First-principles data

When a (001) slab of Co6Cu intermetallic (space group C2/m, no. 12) (22.0 Å thick) is calculated with HSE06 hybrid DFT, the work function is 4.15 eV.
We ran GGA-PBEsol on Mg substituting for In in InAl3PAs3 (space group Pmm2) (1 in 4) and found that its substitution energy is 0.12 eV.
When As replacing Te (next to 3 Ge) in Ge2Bi2S2Te3 (space group R3m, no. 160) (16.7% As-doped) is calculated with HSE06 hybrid DFT, the calculated gap between filled and empty levels is 0.000 eV.
When TiMo3W2PtAl (space group Pm, no. 6) is calculated with r²SCAN-L, the calculated band gap is 0.00 eV.
We ran r2SCAN meta-GGA on a (001) slab of Mo3IrPt2 intermetallic (space group P2/m, no. 10) (13.3 Å thick) and found that its surface energy is 2.47 J/m2.
We ran MGGAC on P substituting for S (4-fold site) in Pb2CdS3 (space group Imm2) (1 in 15) and found that its calculated widest gap near the Fermi level is 0.953 eV and its calculated gap between filled and empty levels is 0.000 eV.
We ran r2SCAN meta-GGA on Ca2Sn2AsP (space group P4mm, no. 99) and found that its lattice constant a is 4.218 Å, its lattice constant c is 8.912 Å, its density is 4.434 g/cm³, its mean distance to the nearest neighbour is 2.652 Å and its shortest distance between two atoms is 2.473 Å.
When a (11-20) slab of Ge2SeTe (space group R3m, no. 160) (8.2 Å thick) is calculated with r2SCAN meta-GGA, the electron affinity is 4.08 eV.
When a (010) slab of magnesium mercury sulfide (MgHg2S3) (space group Imm2, no. 44) (6.1 Å thick) is calculated with DFT-LDA, the calculated smallest direct gap is 1.642 eV.
When a thin (110)-oriented layer of Ca2YZn3 intermetallic (about 8 Å thick, with barium in place of the outermost calcium) is calculated with MS-B86bl, the work function is 2.49 eV.
We ran HSEsol on a neutral O-site vacancy (next to 5 Mg and 1 V) in magnesium vanadium zinc oxide (Mg6VZnO8) (space group P4/mmm, no. 123) (cell size N_atoms = 32) and found that its calculated widest gap near the Fermi level is 2.096 eV, its calculated gap between filled and empty levels is 2.096 eV, its net spin moment of the cell is 6 μB and its largest spin moment on one atom is 2.368 μB.
When a neutral Zn-site vacancy (6-fold site) in Sr3Zn8Ga3 intermetallic (space group C2/m, no. 12) (28-atom supercell, referenced to the pure elements) is calculated with r2SCAN meta-GGA, the defect formation energy is 0.61 eV.
When a sheet of InGaTe2 (space group P3m1) (2 layers) is calculated with HLE17 (remark: doubtful), the electron affinity is 5.08 eV.
We ran r2SCAN meta-GGA on the (10-11) surface of PtCu6 (space group R-3) (12.9 Å film) and found that its work function is 4.43 eV.
When Se replacing O in barium titanium tin oxide (Ba2TiSnO6) (space group Fm-3m, no. 225) (1 out of 24) is calculated with evGW0@PBEsol, the calculated widest gap near the Fermi level is 4.223 eV and the calculated gap between filled and empty levels is 4.223 eV.
We ran PET-OMat-S (machine-learned potential) on a neutral Ba-site vacancy (next to 6 Au, 1 Ba and 6 Ge) in barium gold germanide (Ba4Au5Ge3) (space group Cm, no. 8) (36-atom supercell, referenced to the pure elements) and found that its defect formation energy is 2.37 eV.
We ran r2SCAN meta-GGA on Zr replacing Sr in strontium palladium silver silicide (SrPdAgSi2) (space group I-4m2, no. 119) (1 out of 5) and found that its lattice constant a is 4.259 Å, its lattice constant c is 10.23 Å, its mean distance from the doped site to its 16 nearest neighbours is 3.224 Å and its change in volume per atom is -3.415 %.
When Li replacing Mg (14-fold site) in BaMg6Sn2 intermetallic (space group P4/mmm, no. 123) (1 out of 24) is calculated with GGA-PBEsol, the substitution energy is -0.22 eV.
We ran r2SCAN meta-GGA on a (100) slab of Ru2Ni3Al5 intermetallic (space group Cmmm, no. 65) (8.1 Å thick) and found that its work function is 4.88 eV.
When a (110) slab of strontium calcium telluride (Sr4CaTe5) (space group I4/mmm, no. 139) (9.8 Å thick) is calculated with r2SCAN meta-GGA, the surface energy is 0.33 J/m2.
We ran GGA-PBEsol on a neutral In-site vacancy in barium indium antimonide (BaIn2Sb) (space group P4mm, no. 99) (cell size N_atoms = 32) and found that its density of states within about 0.4 eV of the Fermi level is 0.294 states/eV per atom.
We ran HISS on a (010) slab of barium copper hafnium sulfide (Ba2Cu2HfS5) (space group C2/m, no. 12) (7.8 Å thick) (remark: doubtful: it includes the strain energy of another functional's geometry) and found that its surface energy is 0.51 J/m2.
We ran BLYP on a (010) slab of Zr6N5O (space group C2/m, no. 12) (4.8 Å thick) and found that its density of states within about 0.2 eV of the Fermi level is 0.734 states/eV per atom.
When a two-dimensional structure of Nb2Pt2Se3STe4 is calculated with GGA-PBEsol (remark: doubtful: the cells may differ in a second way, such as a distortion that only some of them made, so their differences needn't come from the stated change), the density of states within about 0.4 eV of the Fermi level is 0.489 states/eV per atom.
When Nb2TaW6 (space group C2/m) is calculated with HSE06 hybrid DFT, the calculated band gap is 0.00 eV.
When a (100) slab of TiCoPtGa intermetallic (space group I-4m2, no. 119) (3.9 Å thick) is calculated with SCAN+rVV10, the density of states within about 0.2 eV of the Fermi level is 0.462 states/eV per atom.
We ran r²SCAN+rVV10 on Sb replacing Si in Y2Cr2CSi2 (space group C2/m, no. 12) (1 out of 8) and found that its density of states within about 0.4 eV of the Fermi level is 0.515 states/eV per atom.
We ran r2SCAN meta-GGA on Ru replacing Sc in thortveitite (scandium disilicate) (space group C2/m, no. 12) (1 out of 8) and found that its net spin moment of the cell is 1 μB and its largest spin moment on one atom is 0.734 μB.
When a (100) slab of YNiZn3 intermetallic (space group P21/m, no. 11) (12.1 Å thick) is calculated with HISS, the work function is 3.38 eV.
We ran PBEsol+SOC on lithium magnesium cobalt nitride (Li2MgCoN2) (space group R3m, no. 160) (remark: not the ground state) and found that its density of states within about 0.4 eV of the Fermi level is 0.452 states/eV per atom, its largest spin moment on one atom is 2.030 μB and its largest orbital moment on one atom, in size is 0.146 μB.
We ran GGA-PBEsol on VNbO4 (space group C2/m) and found that its volume is 12.4 Å³/atom.
When Cd replacing Lu in lutetium copper lead selenide (LuCuPbSe3) (space group Cmcm, no. 63) (1 out of 6) is calculated with HSE06 hybrid DFT (remark: doubtful: it includes the strain energy of another functional's geometry), the substitution energy is 4.83 eV.